First-principles data

PtSi (platinum silicide) (Pnma, orthorhombic), freestanding NW (wire axis ∥ [001], D = 0.95 nm), 28 atoms per repeat, as Pt14Si14 / r2SCAN (remark: not checked against measurements; partly reconstructed from the ideal cut) / formation energy per atom relative to the parent bulk crystal at 0 K 0.684 eV per atom / (E − E<sub>bulk</sub>)/A at 0 K (A the nominal surface area) 1.72 J/m^2
intermetallic ScAl (Pm-3m, cubic), free-standing (111) slab, 0.68 nm thick,, 7 atomic layers, both faces Al-terminated / r2SCAN (remark: not checked against measurements) / per-atom excess energy E<sub>exc</sub> vs. bulk (0 K, extra atoms vs. Al metal) 0.559 eV per atom / 0 K surface excess energy per nominal area with a metallic Al reservoir for off-stoichiometric atoms 1.59 J/m^2
WC (tungsten carbide) (P-6m2, hexagonal), freestanding NW (wire axis ∥ [0001], D = 0.43 nm), 4 atoms per repeat, as W2C2 / r2SCAN (remark: not checked against measurements; partly reconstructed from the ideal cut; magnetic here, unlike the bulk, perhaps spuriously) / formation energy per atom relative to the parent bulk crystal at 0 K 2.634 eV per atom / (E − E<sub>bulk</sub>)/A at 0 K (A the nominal surface area) 4.37 J/m^2
Nb3Al (Pm-3n), free-standing 1.5 nm thick (100) film, 11 atomic layers, both faces Al/Nb-terminated / PBEsol on rescaled r²SCAN geometries (remark: not checked against measurements) / per-atom excess energy E<sub>exc</sub> vs. bulk (0 K, extra atoms vs. Al metal) 0.300 eV per atom / 0 K surface excess energy per nominal area with a metallic Al reservoir for off-stoichiometric atoms 2.08 J/m^2
intermetallic Cu<sub>3</sub>Al (Pmmn, orthorhombic), freestanding NW (wire axis ∥ [010], D = 0.6 nm), with the a axis shorter than b, 12 atoms per repeat, as Al3Cu9 / r2SCAN (remark: not checked against measurements; partly reconstructed from the ideal cut) / formation energy per atom relative to the parent bulk crystal at 0 K 0.899 eV per atom / (E − E<sub>bulk</sub>)/A at 0 K (A the nominal surface area) 1.79 J/m^2
Al3Hf (I4/mmm), free-standing 3.05 nm thick (112) film, D022 structure, 13 atomic layers / RPBE on rescaled r²SCAN geometries (remark: not checked against measurements) / formation energy per atom relative to the parent bulk crystal at 0 K 0.100 eV per atom / (E − E<sub>bulk</sub>)/A at 0 K (A the nominal surface area) 1.40 J/m^2
NbSi<sub>2</sub> (niobium disilicide) (P6<sub>2</sub>22, hexagonal), free-standing (10-11) slab, 0.78 nm thick,, 20 atomic layers, both faces Si-terminated and cut 0.67 Å above the next Si layer / PBEsol on rescaled r²SCAN geometries (remark: not checked against measurements; partly reconstructed from the ideal cut) / formation energy per atom relative to the bulk compound at 0 K (chemical potential of excess atoms taken from silicon in the diamond structure) 0.515 eV per atom / nominal-area surface energy γ (0 K, excess atoms at the chemical potential of bulk Si in the diamond structure) 2.22 J/m^2
W<sub>2</sub>N (ditungsten nitride) (I4<sub>1</sub>/amd, tetragonal), freestanding NW (wire axis ∥ [001], D = 0.48 nm), 12 atoms per repeat, as W8N4 / PBEsol on rescaled r²SCAN geometries (remark: not checked against measurements) / formation energy per atom relative to the parent bulk crystal at 0 K 1.846 eV per atom / (E − E<sub>bulk</sub>)/A at 0 K (A the nominal surface area) 2.99 J/m^2
NbP (I41md), free-standing 1.75 nm thick (112) film, 16 atomic layers, unlike faces with the top one Nb-terminated / RPBE on rescaled r²SCAN geometries (remark: not checked against measurements) / formation energy per atom relative to the parent bulk crystal at 0 K 0.217 eV per atom / (E − E<sub>bulk</sub>)/A at 0 K (A the nominal surface area) 1.87 J/m^2
intermetallic Pt<sub>2</sub>Al<sub>3</sub> (P-3m1, trigonal), freestanding NW (wire axis ∥ [10-10], D = 0.65 nm), 15 atoms per repeat, as Al9Pt6 / r2SCAN (remark: not checked against measurements; partly reconstructed from the ideal cut) / formation energy per atom relative to the parent bulk crystal at 0 K 1.082 eV per atom / (E − E<sub>bulk</sub>)/A at 0 K (A the nominal surface area) 1.76 J/m^2
Re (rhenium) (P6<sub>3</sub>/mmc, hexagonal), free-standing (0001) slab, 1.78 nm thick,, 8 atomic layers / RPBE on rescaled r²SCAN geometries (remark: not checked against measurements) / formation energy per atom relative to the parent bulk crystal at 0 K 0.251 eV per atom / (E − E<sub>bulk</sub>)/A at 0 K (A the nominal surface area) 2.40 J/m^2
intermetallic Ni<sub>2</sub>Al<sub>3</sub> (P-3m1, trigonal), freestanding NW (wire axis ∥ [2-1-10], D = 1.15 nm), 31 atoms per repeat, as Al19Ni12 / RPBE on rescaled r²SCAN geometries (remark: not checked against measurements) / per-atom excess energy E<sub>exc</sub> vs. bulk (0 K, extra atoms vs. Al metal) 0.543 eV per atom / 0 K surface excess energy per nominal area with a metallic Al reservoir for off-stoichiometric atoms 1.80 J/m^2
intermetallic Al<sub>2</sub>Sc (Fd-3m, cubic), freestanding NW (wire axis ∥ [110], D = 0.8 nm), 15 atoms per repeat, as Al10Sc5 / PBEsol on rescaled r²SCAN geometries (remark: not checked against measurements) / formation energy per atom relative to the parent bulk crystal at 0 K 0.947 eV per atom / (E − E<sub>bulk</sub>)/A at 0 K (A the nominal surface area) 1.70 J/m^2
Os2Al3 (I4/mmm), free-standing 0.71 nm thick (001) film, 5 atomic layers, both faces Al-terminated and cut 1.26 Å above the next Os layer / r2SCAN (remark: not checked against measurements) / formation energy per atom relative to the parent bulk crystal at 0 K 0.408 eV per atom / (E − E<sub>bulk</sub>)/A at 0 K (A the nominal surface area) 1.70 J/m^2
Ta2Si (I4/mcm), free-standing 0.85 nm diameter [001] nanowire, 18 atoms per repeat, as Ta12Si6 / RPBE on rescaled r²SCAN geometries (remark: not checked against measurements) / formation energy per atom relative to the parent bulk crystal at 0 K 1.373 eV per atom / (E − E<sub>bulk</sub>)/A at 0 K (A the nominal surface area) 2.87 J/m^2
Ni<sub>2</sub>Si (dinickel silicide) (Pnma, orthorhombic), free-standing (010) slab, 0.37 nm thick,, 2 atomic layers / r2SCAN (remark: not checked against measurements) / formation energy per atom relative to the parent bulk crystal at 0 K 0.768 eV per atom / (E − E<sub>bulk</sub>)/A at 0 K (A the nominal surface area) 2.14 J/m^2
TaN (tantalum mononitride) (Fm-3m, cubic), freestanding NW (wire axis ∥ [100], D = 0.61 nm), 12 atoms per repeat, as Ta6N6 / RPBE on rescaled r²SCAN geometries (remark: not checked against measurements; partly reconstructed from the ideal cut) / formation energy per atom relative to the parent bulk crystal at 0 K 0.497 eV per atom / (E − E<sub>bulk</sub>)/A at 0 K (A the nominal surface area) 1.12 J/m^2
Pd2Si (P-62m), free-standing 0.96 nm diameter [2-1-10] nanowire, 33 atoms per repeat, as Pd22Si11 / PBEsol on rescaled r²SCAN geometries (remark: not checked against measurements; partly reconstructed from the ideal cut) / formation energy per atom relative to the parent bulk crystal at 0 K 0.687 eV per atom / (E − E<sub>bulk</sub>)/A at 0 K (A the nominal surface area) 1.89 J/m^2
Ta<sub>2</sub>N (ditantalum nitride) (P-3m1, trigonal), freestanding NW (wire axis ∥ [0001], D = 0.79 nm), 18 atoms per repeat, as Ta12N6 / RPBE on rescaled r²SCAN geometries (remark: not checked against measurements) / formation energy per atom relative to the parent bulk crystal at 0 K 1.149 eV per atom / (E − E<sub>bulk</sub>)/A at 0 K (A the nominal surface area) 2.68 J/m^2
Co (cobalt) (Fm-3m, cubic), freestanding NW (wire axis ∥ [111], D = 0.47 nm), 10 atoms per repeat / RPBE on rescaled PBEsol geometries (remark: not checked against measurements; partly reconstructed from the ideal cut) / formation energy per atom relative to the parent bulk crystal at 0 K 1.302 eV per atom / (E − E<sub>bulk</sub>)/A at 0 K (A the nominal surface area) 2.24 J/m^2
NiAl (nickel monoaluminide) (Pm-3m, cubic), free-standing (110) slab, 5.06 nm thick,, 25 atomic layers / r2SCAN (remark: not checked against measurements) / formation energy per atom relative to the parent bulk crystal at 0 K 0.052 eV per atom / (E − E<sub>bulk</sub>)/A at 0 K (A the nominal surface area) 1.78 J/m^2
OsSi (Pm-3m), free-standing 1.87 nm thick (110) film, 9 atomic layers / RPBE on rescaled r²SCAN geometries (remark: not checked against measurements) / formation energy per atom relative to the parent bulk crystal at 0 K 0.139 eV per atom / (E − E<sub>bulk</sub>)/A at 0 K (A the nominal surface area) 1.60 J/m^2
TiAl (titanium aluminide) (P4/mmm, tetragonal), free-standing (110) slab, 1.27 nm thick,, indices of the four-atom cell, 9 atomic layers, both faces Al-terminated / r2SCAN (remark: not checked against measurements) / per-atom excess energy E<sub>exc</sub> vs. bulk (0 K, extra atoms vs. Al metal) 0.214 eV per atom / 0 K surface excess energy per nominal area with a metallic Al reservoir for off-stoichiometric atoms 1.35 J/m^2
Al<sub>3</sub>Ti (titanium trialuminide) (I4/mmm, tetragonal), freestanding NW (wire axis ∥ [001], D = 1.06 nm), D022 structure, 48 atoms per repeat, as Al36Ti12 / r2SCAN (remark: not checked against measurements; partly reconstructed from the ideal cut; magnetic here, unlike the bulk, perhaps spuriously) / formation energy per atom relative to the parent bulk crystal at 0 K 0.714 eV per atom / (E − E<sub>bulk</sub>)/A at 0 K (A the nominal surface area) 1.93 J/m^2